Computed values

Formula; Theory; Remark; Result
glassy Bi0.5Te0.5O1.75; r2SCAN with HSE06's shift; a learned potential made the glass; "calculated Tauc gap 3.45 eV; refractive index at 633 nm 2.291"
glassy As47Ge11.5Se29.5Te12; HSE06 hybrid DFT; a learned potential made the glass; calculated gap without tail states 1.77 eV
glassy Ba0.39Si0.35Al0.26O1.48; r2SCAN meta-GGA; a learned potential made the glass; static dielectric constant 9.78
melt-quenched amorphous B27Co26Cr10Fe37; r2SCAN meta-GGA; a learned potential made the glass; "density 7.404 g/cm³; mean coordination 12.0; mean bond length 2.411 Å; formation energy 0.0331 eV/atom"
amorphous Al58Mg23La14Nb5 oxide; r2SCAN meta-GGA; a learned potential made the glass; static dielectric constant 12.2
glassy Si0.62Al0.19B0.19O1.81; r2SCAN meta-GGA; a learned potential made the glass; static dielectric constant 4.17
glassy Hf10N15W75; r2SCAN meta-GGA; a learned potential made the glass; "density 16.95 g/cm³; mean coordination 11.5; mean bond length 2.821 Å; formation energy 0.105 eV/atom"
amorphous Sb48Te27Se15S10; r2SCAN with HSE06's shift; "a learned potential made the glass; this method failed a lab check: Tauc gap, between like materials"; calculated Tauc gap 0.703 eV
glassy Te0.75Ge0.25; r2SCAN+rVV10; a learned potential made the glass; "density 5.431 g/cm³; Young's modulus 20.5 GPa; mean coordination 2.58; mean bond length 2.703 Å; formation energy 0.0680 eV/atom"
glassy Ge49Sb18Se33; r2SCAN with HSE06's shift; a learned potential made the glass; refractive index at 1550 nm 4.435
amorphous Ge43In12Se23Te22; r2SCAN with HSE06's shift; a learned potential made the glass; refractive index at 1550 nm 4.419
glassy Ta0.84Hf0.16O2.42; r2SCAN meta-GGA; a learned potential made the glass; static dielectric constant 19.5